Calculations on Se_{Sn} in stannite-type CZTS (on 1 of 4 sublattice sites) with r²SCAN yield an energy of substitution of 2.9 eV. With r²SCAN, we obtain for the tetragonal GaCaBa (1 0 1) surface in No. 129 (12.9 Å thin film) a surface energy σ of 0.5 J m-2. With HSE, we obtain for neutral V_{Rh} (12-fold site) in tetragonal Rh5ZrP in No. 123 (supercell size: 28 atoms) a DOS near EF (about ±0.4 eV) of 0.499 states/eV per atom. With TASK, we obtain for an isolated sheet of hexagonal MoTe2 (molybdenum ditelluride) in No. 187 (3-layer) an electron effective mass of 0.55 m0.